Computed values

Ga<sub>2</sub>Au<sub>2</sub>Ba (No. 139), +2.25% uniaxial deformation along [001], cell otherwise fixed | DFT-HSE06 | theoretical E<sub>gap</sub>: 0.00 eV
ordered Sr<sub>0.75</sub>Ca<sub>0.25</sub>O (No. 221), +1% [001] uniaxial strain | DFT-PBEsol | strain energy: 0.751 meV atom⁻¹ | longitudinal stress in uniaxial tension (+) or compression (−): 1.624 GPa
BaTiMnAs2O (Pmmm) | DFT-r2SCAN | volume per atom: 19.8 Å³ per atom
InHf<sub>3</sub>N (No. 47) | DFT-r2SCAN | volume per atom: 18.0 Å³ per atom